Calculated properties

compound & functional & remark & result \\
\hline
ZrSSe on WSSe & HSE06 with r²SCAN's spin-orbit shift & - & theoretical bandgap of WSSe 1.90 eV; theoretical bandgap of ZrSSe 1.38 eV \\
MoSSe/W$_{0.5}$Mo$_{0.5}$Se$_2$ bilayer & HSE06 with r²SCAN's spin-orbit shift & - & theoretical bandgap of W0.5Mo0.5Se2 1.76 eV; theoretical bandgap of MoSSe 1.94 eV \\
W$_{0.75}$Mo$_{0.25}$Te$_2$/WSe$_2$ bilayer & HSE06 with r²SCAN's spin-orbit shift & - & theoretical bandgap of WSe$_2$ 1.72 eV; theoretical bandgap of W0.75Mo0.25Te2 1.22 eV \\
MoSSe/MoSe$_2$ bilayer & HSE06 with r²SCAN's spin-orbit shift & - & theoretical bandgap of MoSe$_2$ 1.79 eV; theoretical bandgap of MoSSe 1.94 eV \\
SnSe$_2$/HfSeS bilayer & HSE06 with r²SCAN's spin-orbit shift & - & theoretical bandgap of HfSeS 1.41 eV; theoretical bandgap of SnSe$_2$ 1.45 eV \\
ZrSe2 on Mo0.25W0.75Te2 & HSE06 with r²SCAN's spin-orbit shift & unreliable, as it has next to no gap & theoretical bandgap of Mo$_{0.25}$W$_{0.75}$Te$_2$ 1.22 eV; theoretical bandgap of ZrSe$_2$ 1.08 eV \\
WSeS/phosphorene bilayer & HSE06 with r²SCAN's spin-orbit shift & - & theoretical bandgap of phosphorene 1.55 eV; theoretical bandgap of WSeS 1.90 eV \\
In2Se3-tet on GeS & HSE06 with r²SCAN's spin-orbit shift & - & theoretical bandgap of GeS 2.38 eV; theoretical bandgap of In$_2$Se$_3$-tet 1.50 eV \\
WTeSe/ZrSe$_2$ bilayer & HSE06 with r²SCAN's spin-orbit shift & - & theoretical bandgap of ZrSe$_2$ 1.08 eV; theoretical bandgap of WTeSe 1.49 eV \\
MoTeS/MoSeTe bilayer & HSE06 with r²SCAN's spin-orbit shift & unreliable, as it has next to no gap & theoretical bandgap of MoSeTe 1.59 eV; theoretical bandgap of MoTeS 1.49 eV \\
HfS2 on MoTe2 & HSE06 with r²SCAN's spin-orbit shift & - & theoretical bandgap of MoTe$_2$ 1.37 eV; theoretical bandgap of HfS$_2$ 2.01 eV \\
ZrSSe/HfSe$_2$ bilayer & HSE06 with r²SCAN's spin-orbit shift & - & theoretical bandgap of HfSe$_2$ 1.13 eV; theoretical bandgap of ZrSSe 1.38 eV \\